Calculated properties

Calculations on Cu<sub>4</sub>Mg<sub>3</sub>TeO<sub>8</sub> [R-3m, No. 166] with HSE06 yield a theoretical E<sub>g</sub>^SOC of 1.55 eV, a crystal density of 5.10 g/cm³ and an energy above the convex hull of competing phases of 56 meV per atom.
With HSE06, we obtain for BiHf<sub>7</sub>Si<sub>7</sub>BO<sub>32</sub> [P-42m, No. 111] a theoretical E<sub>g</sub>^SOC of 2.82 eV.
With HSEsol, we obtain for Al<sub>31</sub>Bi<sub>2</sub>Sb<sub>15</sub>As<sub>16</sub> [P1, No. 1] a theoretical E<sub>g</sub>^SOC of 0.75 eV, a crystal density of 4.30 g/cm³ and an energy above the convex hull of competing phases of 51 meV per atom.
Calculations on Sm4Cd2PdPtO12 [R3] with HSE06 (remark: 4f levels left out) yield a theoretical E<sub>g</sub>^SOC of 2.70 eV.
With r2SCANh, we obtain for Sr<sub>7</sub>Ag<sub>7</sub>CuHg(AsO<sub>4</sub>)<sub>8</sub> [P1, No. 1] a theoretical E<sub>g</sub>^SOC of 1.77 eV, a crystal density of 5.48 g/cm³ and an energy above the convex hull of competing phases of 51 meV per atom.
With HSEsol, we obtain for Cu<sub>5</sub>InSi<sub>2</sub>Se<sub>8</sub> [P1, No. 1] a theoretical E<sub>g</sub>^SOC of 0.73 eV, a crystal density of 5.48 g/cm³ and an energy above the convex hull of competing phases of 33 meV per atom.
With r²SCAN, we obtain for Mg<sub>2</sub>Zn<sub>7</sub>InSbTeO<sub>16</sub> [C222<sub>1</sub>, No. 20] a theoretical E<sub>g</sub>^SOC of 2.02 eV.
With r2SCANh, we obtain for Sr<sub>32</sub>Ge<sub>8</sub>N<sub>31</sub>Cl [P1, No. 1] a theoretical E<sub>g</sub>^SOC of 1.24 eV, a crystal density of 4.87 g/cm³ and an energy above the convex hull of competing phases of 71 meV per atom.